First-principles data

| Formula | Symmetry | System | Functional | Remark | Result |
|---|---|---|---|---|---|
| Zr2CoNiSi2 | C2/m, no. 12 | +1.5% [100] uniaxial strain | r²SCAN+SOC | - | density of states within about 0.2 eV of the Fermi level 0.553 states/eV per atom |
| Nb2Mg | I4/mmm, no. 139 | - | DFT-r2SCAN | - | density of states within about 0.2 eV of the Fermi level 1.170 states/eV per atom; mean Fermi velocity 3.118 10⁵ m/s; shear modulus (Hill average) 40.00 GPa; Young's modulus (Hill average) 104.8 GPa; elastic constant C11 169.8 GPa; elastic constant C12 120.2 GPa |
| Mn3CoGa4 | P4/mmm, no. 123 | under biaxial strain of -1% in the (110) plane | DFT-PBEsol | - | density of states within about 0.2 eV of the Fermi level 0.434 states/eV per atom; spin polarisation near the Fermi level -21.91 %; largest spin moment on one atom 2.351 μB; energy relative to the unstrained cell 1.913 meV/atom; mean in-plane stress, positive in tension -2.369 GPa |
| UCo4Ga | F-43m, no. 216 | - | DFT-r2SCAN | - | density of states within about 0.2 eV of the Fermi level 1.039 states/eV per atom |
| Ag3Cu3Sn2 | R3m, no. 160 | at 3 GPa | DFT-r2SCAN | - | density of states within about 0.2 eV of the Fermi level 0.209 states/eV per atom |
| Co3Pd | P6_3/mmc, no. 194 | antiferromagnetic order between adjacent (0001) planes | v2-sregTM | - | density of states within about 0.2 eV of the Fermi level 1.887 states/eV per atom; largest spin moment on one atom 1.624 μB |
| VRu3 | Pm-3m, no. 221 | - | r²SCAN+SOC | - | density of states within about 0.2 eV of the Fermi level 1.114 states/eV per atom; mean Fermi velocity 4.573 10⁵ m/s |
| CoIr2In3 | P-3m1, no. 164 | - | MS1 | - | density of states within about 0.2 eV of the Fermi level 0.374 states/eV per atom; spin polarisation near the Fermi level 33.94 %; largest spin moment on one atom 1.588 μB |
| Nb3Ni2 | P6_3/mmc, no. 194 | - | DFT-HSE06 | - | density of states within about 0.2 eV of the Fermi level 0.771 states/eV per atom; shear modulus (Hill average) 41.69 GPa; Young's modulus (Hill average) 116.1 GPa; elastic constant C11 209.6 GPa; elastic constant C12 169.9 GPa; elastic constant C13 149.7 GPa |
| UCuBi2 | P4/nmm, no. 129 | - | PBEsol+SOC | not the ground state | density of states within about 0.2 eV of the Fermi level 1.534 states/eV per atom; largest spin moment on one atom 1.855 μB; largest orbital moment on one atom, in size 3.041 μB |
| YbPd2Pt | P4/mmm, no. 123 | under biaxial strain of +1.6% in the (001) plane | DFT-HSE06 | doubtful: the average over energy may be far from the value at the Fermi level itself, and can even change the other way | density of states within about 0.2 eV of the Fermi level 1.100 states/eV per atom |
| Zn2SnTe3 | P-3m1, no. 164 | - | SCAN | - | density of states within about 0.2 eV of the Fermi level 0.163 states/eV per atom |
| Ta5WMn4 | P4/mmm, no. 123 | at 6 GPa | DFT-r2SCAN | - | density of states within about 0.2 eV of the Fermi level 0.462 states/eV per atom |
| MgLa2Zn3 | P4/mmm | +3% shear strain between [110] and [001] | DFT-HSE06 | - | density of states within about 0.2 eV of the Fermi level 0.719 states/eV per atom |
| Ti3Fe2Pd | P4/mmm, no. 123 | - | DFT (LDA) | - | density of states within about 0.2 eV of the Fermi level 0.729 states/eV per atom |
| LaNiO2 | P4/mmm | +2.4% uniaxial strain along [001], other dimensions held | HISS | - | density of states within about 0.2 eV of the Fermi level 0.046 states/eV per atom; spin polarisation near the Fermi level 73.35 %; largest spin moment on one atom 1.005 μB; energy relative to the unstrained cell 6.416 meV/atom; uniaxial stress, positive in tension 6.398 GPa |
| V2PdCu | P4/mmm, no. 123 | - | DFT-HSE06 | - | density of states within about 0.2 eV of the Fermi level 0.597 states/eV per atom; mean Fermi velocity 4.281 10⁵ m/s; shear modulus (Hill average) 73.99 GPa; Young's modulus (Hill average) 197.4 GPa; elastic constant C11 250.1 GPa; elastic constant C12 218.7 GPa |
| ZrIrSi | P-62m, no. 189 | - | DFT-PBEsol | - | density of states within about 0.2 eV of the Fermi level 0.505 states/eV per atom |
| PtIrNi2Al4 | Amm2, no. 38 | - | DFT-PBEsol | - | density of states within about 0.2 eV of the Fermi level 0.356 states/eV per atom |
| TaWMoS6 | Cm, no. 8 | under biaxial strain of +2% in the (001) plane | r²SCAN+D3(BJ) | - | density of states within about 0.2 eV of the Fermi level 0.283 states/eV per atom; energy relative to the unstrained cell 5.792 meV/atom; mean in-plane stress, positive in tension 2.585 GPa |
| Ti2W3 | R-3m | - | MN15-L | - | density of states within about 0.2 eV of the Fermi level 1.066 states/eV per atom |
| WHfS4 | Cmm2, no. 35 | - | HSE06+D3(BJ) | - | density of states within about 0.2 eV of the Fermi level 0.300 states/eV per atom |
| PtAuS2 | P2/m | - | DFT (LDA) | - | density of states within about 0.2 eV of the Fermi level 0.219 states/eV per atom |
| W2ReSSe5 | Cm, no. 8 | under biaxial strain of +3% in the (001) plane | DFT (LDA) | - | density of states within about 0.2 eV of the Fermi level 0.554 states/eV per atom |
| Fe6ZnGe | P4/mmm, no. 123 | - | DFT-PBEsol | - | density of states within about 0.2 eV of the Fermi level 0.558 states/eV per atom; spin polarisation near the Fermi level -0.49 %; largest spin moment on one atom 2.425 μB |
| SrY3Mg4 | P4/mmm | - | DFT-HSE06 | - | density of states within about 0.2 eV of the Fermi level 0.874 states/eV per atom; shear modulus (Hill average) 20.87 GPa; Young's modulus (Hill average) 52.52 GPa; elastic constant C11 83.11 GPa; elastic constant C12 -1.03 GPa; elastic constant C13 28.90 GPa |
| Ni2AuZn | P4/mmm, no. 123 | at 5 GPa | DFT (LDA) | - | density of states within about 0.2 eV of the Fermi level 1.001 states/eV per atom; mean Fermi velocity 2.698 10⁵ m/s; spin polarisation near the Fermi level -24.38 %; largest spin moment on one atom 0.177 μB |
| Au3Cu | Pmmn, no. 59 | under biaxial strain of -1.6% in the (001) plane | DFT-r2SCAN | - | density of states within about 0.2 eV of the Fermi level 0.281 states/eV per atom; energy relative to the unstrained cell 4.700 meV/atom; mean in-plane stress, positive in tension -2.759 GPa |
| Ir3PtNi2 | P3m1, no. 156 | - | DFT (LDA) | - | density of states within about 0.2 eV of the Fermi level 1.576 states/eV per atom; spin polarisation near the Fermi level -27.66 %; largest spin moment on one atom 0.589 μB; orbital moment of the most magnetic element 0.049 μB |
| ZrPt2Se3Te3 | P3m1, no. 156 | - | HSE06+D3(BJ) | - | density of states within about 0.2 eV of the Fermi level 0.158 states/eV per atom |
| TaRe2Ga | P4/mmm, no. 123 | fixed TaMn2Ga cell | DFT-r2SCAN | - | density of states within about 0.2 eV of the Fermi level 0.687 states/eV per atom; mean Fermi velocity 4.902 10⁵ m/s |
| TiMo2 | Fd-3m, no. 227 | - | BLYP | - | density of states within about 0.2 eV of the Fermi level 0.608 states/eV per atom |